Simulation summary

K3Sm2ErS6 (C2/m)
functional: r²SCAN+rVV10
K 3p orbital occupancy per atom: 6.0
DOS-weighted average of E − E_VBM over occupied K 3p states: -12.68 eV
Sm 5d orbital occupancy per atom: 1.8
Er 5d orbital occupancy per atom: 1.8
S 3p orbital occupancy per atom: 4.9
DOS-weighted average of E − E_VBM over occupied S 3p states: -1.39 eV

La2Cu3Au (Fmmm)
functional: DFT (r2SCAN)
Au 5d orbital occupancy per atom: 9.6
mean energy of the filled gold 5d states measured from the Fermi level: -5.25 eV

Ac4RhIr2 (C2/m)
functional: DFT (r2SCAN)
Ir 5d orbital occupancy per atom: 8.0
mean energy of the filled iridium 5d states measured from the Fermi level: -2.49 eV

Ni3RhGa4 (I4/mmm)
functional: DFT (r2SCAN)
Ga 4p orbital occupancy per atom: 2.3
mean energy of the filled gallium 4p states measured from the Fermi level: -4.79 eV

V2(HPO4)3(PO4) (P1)
functional: r²SCAN+U
V 3d orbital occupancy per atom: 2.9
DOS-weighted average of E − E_VBM over occupied V 3d states: -4.32 eV
H 1s orbital occupancy per atom: 0.4
DOS-weighted average of E − E_VBM over occupied H 1s states: -8.58 eV
P 3p orbital occupancy per atom: 1.0
DOS-weighted average of E − E_VBM over occupied P 3p states: -6.00 eV

Tl4Y3InS8 (R-3m)
functional: r²SCAN+rVV10
In 5p orbital occupancy per atom: 1.5
S 3p orbital occupancy per atom: 4.7
DOS-weighted average of E − E_VBM over occupied S 3p states: -2.59 eV

HfFePdAl (F-43m)
functional: DFT (r2SCAN)
Hf 5d orbital occupancy per atom: 3.1
mean energy of the filled hafnium 5d states measured from the Fermi level: -2.70 eV
Fe 3d orbital occupancy per atom: 6.9
mean energy of the filled iron 3d states measured from the Fermi level: -1.49 eV
Pd 4d orbital occupancy per atom: 9.2
mean energy of the filled palladium 4d states measured from the Fermi level: -4.26 eV

CsTlZrCl6 (P-31c)
functional: r²SCAN+rVV10
Cs 5p orbital occupancy per atom: 6.0
DOS-weighted average of E − E_VBM over occupied Cs 5p states: -6.16 eV
Tl 6s orbital occupancy per atom: 2.0
DOS-weighted average of E − E_VBM over occupied Tl 6s states: -2.53 eV
Tl 6p orbital occupancy per atom: 0.7
Zr 4d orbital occupancy per atom: 2.4

Tl3U2NpSe6 (C2/m)
functional: r²SCAN+rVV10
Tl 6s orbital occupancy per atom: 1.9
DOS-weighted average of E − E_VBM over occupied Tl 6s states: -5.72 eV
Tl 6p orbital occupancy per atom: 0.9
U 6d orbital occupancy per atom: 2.0
U 5f orbital occupancy per atom: 3.1
DOS-weighted average of E − E_VBM over occupied U 5f states: -0.54 eV

La5Pt3Cu2Al15 (I4mm)
functional: DFT (r2SCAN)
La 5d orbital occupancy per atom: 2.3
mean energy of the filled lanthanum 5d states measured from the Fermi level: -2.12 eV
La 4f orbital occupancy per atom: 0.1
mean energy of the filled lanthanum 4f states measured from the Fermi level: -1.64 eV
Pt 5d orbital occupancy per atom: 9.0
mean energy of the filled platinum 5d states measured from the Fermi level: -3.83 eV

CaGeSi (C2/m)
functional: DFT (r2SCAN)
Ge 4s orbital occupancy per atom: 1.5
mean energy of the filled germanium 4s states measured from the Fermi level: -9.08 eV
Ge 4p orbital occupancy per atom: 3.2
mean energy of the filled germanium 4p states measured from the Fermi level: -3.35 eV
Si 3p orbital occupancy per atom: 3.1
mean energy of the filled silicon 3p states measured from the Fermi level: -3.42 eV

NaScIn2F6 (R3m)
functional: DFT (r2SCAN)
F 2p orbital occupancy per atom: 5.6
DOS-weighted average of E − E_VBM over occupied F 2p states: -4.02 eV

Ba2Pd6BiAs (R-3m)
functional: DFT (r2SCAN)
Ba 5p orbital occupancy per atom: 6.0
mean energy of the filled barium 5p states measured from the Fermi level: -13.90 eV
Pd 4d orbital occupancy per atom: 9.4
mean energy of the filled palladium 4d states measured from the Fermi level: -2.74 eV
Bi 6s orbital occupancy per atom: 1.6
mean energy of the filled bismuth 6s states measured from the Fermi level: -11.72 eV

InCrO3 (R-3)
functional: r²SCAN+U
In 5s orbital occupancy per atom: 0.5
DOS-weighted average of E − E_VBM over occupied In 5s states: -5.82 eV
In 5p orbital occupancy per atom: 0.7
DOS-weighted average of E − E_VBM over occupied In 5p states: -4.36 eV
Cr 3d orbital occupancy per atom: 4.1
DOS-weighted average of E − E_VBM over occupied Cr 3d states: -2.18 eV

Hf6ZnSb2 (P-62m)
functional: DFT (r2SCAN)
Sb 5p orbital occupancy per atom: 3.6
mean energy of the filled antimony 5p states measured from the Fermi level: -3.93 eV

ScNiPdAl (F-43m)
functional: DFT (r2SCAN)
Al 3p orbital occupancy per atom: 2.5
mean energy of the filled aluminum 3p states measured from the Fermi level: -3.11 eV